DFT results

| Formula | Symmetry | Case | Theory | Net spin moment of the cell [μB] | Largest spin moment on one atom [μB] |
|---|---|---|---|---|---|
| Ge3Si3N8 | P31c | Sb substituting for Si, 1 in 6 | PBE+D3(BJ) | 1 | 0.429 |